We ran AK13 on the point defect Pd_In in wolframite-type NbInO4 (1-in-4 replacement) and found that its net spin moment of the cell is 1.001 μB and its largest spin moment on one atom is 0.597 μB.
When the point defect Ru_Rh in RhBO3 [No. 167] (1-in-8 replacement) is calculated with DFT (PBEsol), the net spin moment of the cell is 1 μB and the largest spin moment on one atom is 0.545 μB.
We ran rSCAN on Pb substituting for Sc in ScGa2AlN4 [Pm] (1 in 4) and found that its net spin moment of the cell is 1 μB and its largest spin moment on one atom is 0.209 μB.
When the neutral point defect V_N in Ga3NAs2 [No. 25] (cell size N_atoms = 24) is calculated with DFT (PBEsol) (remark: doubtful), the net spin moment of the cell is 0.332 μB and the largest spin moment on one atom is 0.032 μB.